According to r²SCAN, a (010) slab of orthorhombic CsY$_{4}$Ge$_{5}$ (Cmcm) has a surface energy of 0.1 J/m^2.
According to r2SCAN+rVV10, a (100) slab of tetragonal CsCuWTe$_{4}$ (I$\bar{4}$) has a surface energy of 0.2 J/m^2.
At the r²SCAN level, a (010) slab of triclinic OsSi$_{2}$P$_{4}$ (P1) (remark: may be polar) shows a surface energy of 1.5 J/m^2.
According to GGA-PBEsol, a (01$\bar{1}$8) slab of rhombohedral La$_{2}$Ni$_{2}$S (R$\bar{3}$m) (spin polarization neglected) has a surface energy of 1.0 J/m^2.